Calculated properties

BrCl5Cs2Os(100) slab (space group No. 107), 10.9 Å thin film; SevenNet-l3i5 (machine-learned potential); surface energy per unit area 0.07 J/m^2
Co5Fe(10-10) slab (space group No. 189), 3.7 Å thin film; DFT (r2SCAN) (remark: doubtful: it includes the strain energy of another functional's geometry); surface energy per unit area 2.47 J/m^2
AuPtSn2Sr(100) slab (space group No. 129), 9.4 Å thin film; DFT (PBEsol); surface energy per unit area 0.82 J/m^2
FePt2(001) slab (space group No. 139), 5.7 Å thin film; DFT (PBEsol); surface energy per unit area 1.84 J/m^2
Au2CaMg(11-20) slab (space group No. 166), 11.6 Å thin film; BLYP (remark: doubtful: it includes the strain energy of another functional's geometry); surface energy per unit area 0.73 J/m^2
Ni2PdPt(11-20) slab (space group No. 166), 5.3 Å thin film; EAM (force field); surface energy per unit area 2.17 J/m^2
TiGa (space group I41/amd), (001) surface, 9.6 Å film; CHGNet 0.3.0 (machine-learned potential); surface energy per unit area 1.13 J/m^2
LaScNiP2 (space group P63mc), (10-10) surface, 10.4 Å film; r2SCAN+rVV10 (remark: doubtful: it includes the strain energy of another functional's geometry); surface energy per unit area 2.04 J/m^2
TaTi(100) slab (space group No. 65), 4.6 Å thin film; hybrid DFT (HSE06) (remark: doubtful: it includes the strain energy of another functional's geometry); surface energy per unit area 2.26 J/m^2
Ge4Pd3(11-20) slab (space group No. 166), 3.9 Å thin film; DFT (LDA) (remark: doubtful: it includes the strain energy of another functional's geometry); surface energy per unit area 1.18 J/m^2
CoPRh(100) slab (space group No. 129), 19.2 Å thin film; DFT (PBEsol); surface energy per unit area 2.32 J/m^2
Al3Mn2Ni(110) slab (space group No. 123), 3.9 Å thin film; DFT (r2SCAN); surface energy per unit area 1.69 J/m^2
BFe2Rh6(111) slab (space group No. 225), 13.4 Å thin film; PET-OMat-S (machine-learned potential); surface energy per unit area 1.95 J/m^2
Sc6PtTe2 (space group P-62m), (10-10) surface, 13.4 Å film; hybrid DFT (HSE06) (remark: doubtful: it includes the strain energy of another functional's geometry); surface energy per unit area 0.81 J/m^2
In2Te(010) slab (space group No. 63), 19.4 Å thin film; DFT (r2SCAN); surface energy per unit area 0.34 J/m^2
AlGa4InSb6(010) slab (space group No. 8), 13.1 Å thin film; MS0 (remark: doubtful: it includes the strain energy of another functional's geometry); surface energy per unit area 0.49 J/m^2
MgLa2Co2 (space group Immm), (010) surface, 11.4 Å film; DFT (r2SCAN); surface energy per unit area 0.88 J/m^2
AgAuSn(110) slab (space group No. 216), 6.8 Å thin film; r2SCAN+SOC (remark: doubtful: it includes the strain energy of another functional's geometry); surface energy per unit area 0.78 J/m^2
AuNaSe2(100) slab (space group No. 14), 13.6 Å thin film; DFT (PBEsol); surface energy per unit area 0.27 J/m^2
AuClCsRb(11-20) slab (space group No. 160), 12.0 Å thin film; PET-OMAD-S (machine-learned potential); surface energy per unit area 0.18 J/m^2
AgCu5(110) slab (space group No. 123), 7.5 Å thin film; DFT (LDA) (remark: doubtful: it includes the strain energy of another functional's geometry); surface energy per unit area 2.04 J/m^2
B3Nb2(001) slab (space group No. 63), 9.3 Å thin film; PET-OMat-S (machine-learned potential); surface energy per unit area 3.07 J/m^2
Ta8Au (space group I4/mmm), (110) surface, 13.6 Å film; EAM (force field); surface energy per unit area 2.13 J/m^2
Al3NbPd2(101) slab (space group No. 123), 5.6 Å thin film; r2SCAN+SOC (remark: doubtful: it includes the strain energy of another functional's geometry); surface energy per unit area 1.84 J/m^2